Calculated properties

Pt_4 on clean Ti-terminated TiN(111), lowest heaped or upright form by PBEsol (remark: includes a change of the slab's own moment; the slab's magnetism may be an artefact) → shortest Pt-Pt distance within the cluster 2.63 Å, shortest distance to a surface Ti atom 2.50 Å, net Bader charge on the cluster -3.13 e, net Hirshfeld spin moment on the cluster 0.0 μB, adhesion energy against the free cluster frozen in this shape (positive if bound) 15.58 eV